Computed values

Calculations on a neutral vanadium vacancy (Vac_{V}) (site 2 of 4) in CaV4O8 (No. 1) (26-atom supercell) with HSE06 yield an average DOS within approximately ±0.4 eV of the Fermi level of 0.000 states/eV per atom, a net magnetic moment of the simulation cell (spin only) of 7 μB and a max. atomic spin moment m_s of 0.874 μB.

With HISS, we obtain for the (100) surface of BaMgO2 (P4/nmm) (11.8 Å film) a calculated smallest direct gap of 4.587 eV.

With HISS+SOC, we obtain for the Cs2CdGeTe4 (100) surface (No. 121) (9.0 Å thin film) an EA of 3.52 eV.

With PBEsol, we obtain for the (11-20) surface of Mn2AuC (R-3m) (4.3 Å film) a surface energy γ of 2.21 J/m^2.